## FN3OSi3 [Pm, monoclinic]
DFT-r2SCAN results
formation enthalpy: -1.9 eV per atom

## Y2Mn6O9 [P-31m]
r2SCAN+U results
formation enthalpy: -2.5 eV per atom

## magnesium fluosilicate [Fm-3m, cubic]
DFT-HSE06 results
formation enthalpy: -3.5 eV per atom

## O5TeTm4 [P-3m1, trigonal]
DFT-r2SCAN results
formation enthalpy: -3.5 eV per atom

## Mg4O9V5 [C2/m, monoclinic]
r2SCAN+U results
formation enthalpy: -2.5 eV per atom

## AlPt5Tm3 [P-62m, hexagonal]
DFT-PBE results
formation enthalpy: -1.2 eV per atom

## F5HfK [Pnma, orthorhombic]
DFT-r2SCAN results
formation enthalpy: -3.8 eV per atom

## K2Se3Sn [C2/m, monoclinic]
DFT-r2SCAN results
formation enthalpy: -1.0 eV per atom

## Ag2AuBa3Bi3 [P-62m, hexagonal], spin polarisation off
DFT-r2SCAN results
formation enthalpy: -0.8 eV per atom

## Hf2NiPt [Amm2, orthorhombic]
DFT-r2SCAN results
formation enthalpy: -0.8 eV per atom

## Cl6CrCs2Ti [P2/c, monoclinic]
r2SCAN+U results
formation enthalpy: -1.9 eV per atom

## PaNiSi [P-6m2]
DFT-r2SCAN results
formation enthalpy: -0.7 eV per atom

## Ba9Dy4Ga2O18 [P-3c1]
DFT-HSE06 results
formation enthalpy: -2.8 eV per atom

## CuLi3S4 [I-42m, tetragonal]
r2SCANh results
formation enthalpy: -0.7 eV per atom

## NaAuBr4 [P-42c]
DFT-HSE06 results
formation enthalpy: -0.7 eV per atom

## CuMn3Pt2Sb3 [Imm2, orthorhombic]
DFT-r2SCAN results
formation enthalpy: -0.5 eV per atom

## Fe3Li8Pd9 [R-3m, rhombohedral]
DFT-r2SCAN results
formation enthalpy: -0.3 eV per atom

## Au3La4Si3Zn4 [Amm2, orthorhombic]
DFT-r2SCAN results
formation enthalpy: -0.7 eV per atom

## anhydrous cadmium sulfate [R-3, rhombohedral]
r2SCAN+rVV10 results
formation enthalpy: -1.5 eV per atom
measured: CdSO4 (orthorhombic, Pmn21): formation enthalpy -933 kJ/mol, or -1.61 eV/atom (298 K)

## Ca2I6Th [P3m1, trigonal]
r2SCAN+rVV10 results
formation enthalpy: -1.6 eV per atom

## Lu6O7S2 [Pm, monoclinic]
DFT-PBE results
formation enthalpy: -3.2 eV per atom

## LaLi3O [P4/nmm, tetragonal]
DFT-r2SCAN results
formation enthalpy: -1.2 eV per atom

## Au2GaLaSi [I4mm, tetragonal]
DFT-r2SCAN results
formation enthalpy: -0.7 eV per atom

## KCoCl3 [Pm-3m]
r2SCAN+U results
formation enthalpy: -1.5 eV per atom